Computed values

Compound	System	Method	F–Si distance (bond to the surface, before recoil) [Å]	Bader effective charge of the struck fluorine atom before momentum transfer [e]
H-passivated Si(110) (one H per top-layer Si) after substitution of F for H at 2.4 nm⁻²	recoil ejection of F from the surface, kick along the outward normal to the F atom, which has 1 F-Si bond to the surface and is outermost, 1.25 nm² cell at 0 K	DFT-r2SCAN	1.63	-0.86